DFT results

a layer of N adatoms on Pt(111) (10.6 N atoms per nm²) was studied in RPBE on rescaled rev-vdW-DF2 geometries (remark: the same calculation in rev-vdW-DF2 missed its lab check on pure metals; metastable, as a structure with two adatoms bonded lies lower), where its mean adsorption energy per N atom (N taken from gaseous NH3 minus 3/2 H2, negative if exothermic) equals 2.23 eV.
Within RPBE on rescaled rev-vdW-DF2 geometries, a layer of atomic N on the Si-terminated NbSi2(10-12) surface (9.8 N atoms/nm²) (remark: the same calculation in rev-vdW-DF2 missed its lab check on pure metals; the layer reconstructs the surface, and other reconstructions may be lower) is found to have a mean adsorption energy per N atom (N taken from gaseous NH3 minus 3/2 H2, negative if exothermic) of 0.42 eV.
Within RPBE on rescaled rev-vdW-DF2 geometries, a layer of atomic N on the Al-terminated Al3Ti(110) surface (10.0 N atoms/nm²) (remark: the same calculation in rev-vdW-DF2 missed its lab check on pure metals; the layer reconstructs the surface, and other reconstructions may be lower; metastable, as a structure with a displaced host atom lies over 1 eV lower) is found to have a mean adsorption energy per N atom (N taken from gaseous NH3 minus 3/2 H2, negative if exothermic) of 0.06 eV.
a layer of atomic N on the Si/Ti-terminated C54-TiSi2(131) surface (axes a < b < c, 9.5 N atoms/nm²) was studied in r²SCAN+rVV10 on rescaled rev-vdW-DF2 geometries (remark: the same calculation in rev-vdW-DF2 missed its lab check on pure metals; the layer reconstructs the surface, and other reconstructions may be lower), where its mean adsorption energy per N atom (N taken from gaseous NH3 minus 3/2 H2, negative if exothermic) equals -0.28 eV.